{"compound": "P-4m2 InAlP2 with 3.4×10²⁰ Ge atoms/cm³ occupying 3.12% of the Al positions", "system": "ordered alloy, periodic array of neutral dopants, at the undoped r2SCAN lattice, no spin-orbit coupling", "method": "LAK on r2SCAN geometries", "remark": "not checked against measurements", "EV(doped) − EV(undoped) with the host cores aligned [eV]": -0.007, "band-unfolding weight of the VBM state [%]": 100, "Ge share of the VB edge [%]": 0.2, "valence band edge spin splitting (minority minus majority) [eV]": 0.008, "host-core-aligned shift of the conduction band minimum (CBM) with doping [eV]": -0.011, "Bloch spectral weight of the CB edge [%]": 100}
{"compound": "pristine β-Ga2O3(010)", "system": "surface Ga atom (bonded to 3 O, and to N of the adsorbate; 0.2 Å below the adsorbate-free surface's top heavy atom; one of 2 alike) beside the adsorbed product of the step Hf(NMe2)4 → Hf(NMe2)3* + NMe2*, coverage 0.73 per nm²", "method": "PBEsol ΔSCF on r2SCAN+rVV10 geometries", "remark": "its lab check passed, but had no case like this; the surface is metastable, as it has a lower form; its calibration, in a metal, may not carry over; the product may have lower forms", "binding energy Eb of the gallium 2p3/2 level with respect to the vacuum level of the surface without adsorbates (calibrated to one measured line) [eV]": 1122.98}
{"compound": "O diffusion toward the bulk at the Ru(10-10) surface", "system": "the most weakly bound atom of an adsorbed layer of 10.1 O atoms/nm² (7 per cell), with the others left on the surface, from its most stable site on the surface to that up to 2.15 Å deep", "method": "rev-vdW-DF2 + harmonic transition-state theory", "remark": "not checked against measurements; a lower route may have been missed; the saddle leads to a state with another adatom moved", "log₁₀ k (T = 200 °C, k in s⁻¹)": -17.3, "log₁₀ k (T = 300 °C, k in s⁻¹)": -12.1, "log₁₀ k (T = 400 °C, k in s⁻¹)": -8.4}
{"compound": "zincblende SiGe", "system": "Sb–F defect pair (Sb_Si–F_i), an ordered alloy, charge 0, Cs symmetry, local vibrational mode: the 2nd highest of 5 found about its light atoms, mostly of atoms other than the defect's F", "method": "DFT-r2SCAN", "remark": "the defect has a further local mode, which wasn't calculated", "harmonic frequency shift on substituting ³⁰Si for ²⁸Si at a neighboring site 1.84 Å from the defect F atom [cm^-1]": -4.1}
{"compound": "amorphous SiO2 with 4.1 OH/nm²", "system": "band of the rock of CH3 bonded to Si (mixed with the antisymmetric Si-C stretch of CH3 bonded to Si; the 3rd highest in wavenumber of 3 such; one mode per cell) at the reacting site after the step O-H* + SiMe3(NEt2) → O-SiMe2(NEt2)* + CH4, 1.5 nm² cell", "method": "r2SCAN+rVV10", "remark": "not checked against measurements; one small patch, and a learned potential made the glass; the product may have lower forms", "out-of-plane IR intensity per cell [km/mol]": 0.9}
{"compound": "amorphous InGaZnO_x (In/Ga/Zn molar ratio 2/1/2)", "system": "O atom (neighbours Zn at 1.98 Å (which has 4 O), Zn at 2.02 Å (5 O), In at 2.11 Å (6 O), In at 2.22 Å (6 O); 3.86 Å from the defect) at interstitial H (charge -1; as H on metal; nearest metals In at 1.8 Å, Zn at 1.9 Å, Ga at 2.7 Å, Zn at 2.8 Å and In at 3.6 Å)", "method": "DFT-r2SCAN", "remark": "such values missed their lab check; a learned potential made the glass; usually not the lowest form at this charge; includes a lasting rearrangement of the glass", "NQCC C_Q for ¹⁷O [MHz]": 4.91, "η (EFG)": 0.45}
{"compound": "the first transition state in the aqueous cleavage of the Ti-N bond of TiF3-NHTi(OH)3 (a cluster model of the oxidised surface of a nitride of Ti) by H3PO4", "system": "3 further explicit waters, etchant at 1 mol/L, a path on which the metal first binds the new group; at this point: Ti-O forms", "method": "B3LYP-D4/C-PCM", "Ti–N_LG distance (LG: leaving group) [Å]": 2.113, "magnitude of the imaginary vibrational frequency [cm^-1]": 92, "forming Ti–O bond distance [Å]": 2.819, "attack angle relative to the bond to the leaving group [deg]": 78}
{"compound": "gaseous Co(CO)(NO)(PMe3)⁻", "system": "doublet, anion of: carbonyl(nitrosyl)(trimethylphosphine)cobalt", "method": "ωB97X-D3(BJ)", "net Hirshfeld charge on the Co atom [e]": -0.21, "Hirshfeld partial charge on the carbonyl (CO) ligand [e]": -0.36, "Hirshfeld charge on the nitrosyl ligand [e]": -0.43, "Hirshfeld partial charge on PMe3 [e]": 0.01, "Hirshfeld spin population ρ_spin(Co)": -0.75, "Hirshfeld spin population of the CO ligand": 0.34}
{"compound": "h-BN", "space_group": "P63/mmc", "system": "B–C defect pair (B_N–C_N), at the measured lattice, charge 0, spin 1/2, about C1 symmetry, nucleus: B with 3 B at 1.59 to 1.76 Å and 1 C at 1.87 Å, part of the defect and with the most spin", "method": "DFT-HSE06", "remark": "in a test radical the isotropic part was over 25% off the all-electron value", "¹¹B isotropic HFCC [MHz]": 15.4, "dipolar hyperfine coupling T of ¹¹B (A∥ = a_iso + 2T) [MHz]": 27.1}
{"compound": "Ru(Me-amd)2(CO)2 adsorbed on Al/Ru-terminated RuAl(110)", "system": "Me-amd: N,N'-dimethylacetamidinate", "method": "rev-vdW-DF2", "remark": "some starts fell apart, so it may be short-lived", "minimum bond length from adsorbed-species ruthenium to surface aluminum [Å]": 2.57, "minimum Ru-Ru bond length between adsorbate and surface [Å]": 2.85, "minimum bond length from adsorbed-species nitrogen to surface ruthenium [Å]": 2.10, "minimum bond length from adsorbed-species nitrogen to surface aluminum [Å]": 2.03, "minimum bond length from adsorbed-species carbon to surface ruthenium [Å]": 1.98, "minimum bond length from adsorbed-species carbon to surface aluminum [Å]": 2.47}
{"compound": "InN (P63mc) with C on 6.25% of the In sites (2.0×10²¹ cm⁻³)", "system": "periodic array of neutral dopants, at the undoped r2SCAN lattice, site symmetry m, no spin-orbit coupling", "method": "DFT-r2SCAN", "remark": "not checked against measurements; the host is distorted throughout the cell; the mass is rough, as the band is strongly mixed", "relative band velocity at EF (doped/undoped, with the dopant-array band-folding correction)": 0.85}
{"compound": "β-Si3N4", "space_group": "P63/m", "system": "Ta interstitial, net spin 2 μB at charge +1 and 1 μB at charge 0", "method": "DFT-HSE06", "(+/0) thermodynamic transition level above the valence band edge [eV]": 3.73, "(+/0) thermodynamic transition level below the conduction band edge [eV]": 2.04}